Formula; System; Functional; Remark; CQ(¹²¹Sb) [MHz]; Voronoi atomic spin population ρ [electrons]
beta-Si3N4; Sb_N, charge -1, spin 1/2, on the N site with 3 Si at a mean 1.74 Å, about Cs symmetry, nucleus: Sb with 3 Si at 2.36 to 2.39 Å, part of the defect, 2.36 Å from the atom with the most spin; DD-PBE0 on HSE06 geometries; this charge is never the stable one; 387; 0.006
c-Si; Sb_Si-C_i associate, charge +2, spin 1/2, about Cs symmetry, nucleus: Sb with 4 Si at 2.57 to 2.68 Å, part of the defect, 3.86 Å from the atom with the most spin; DD-PBE0 on HSE06 geometries; -; -46.3; 0.000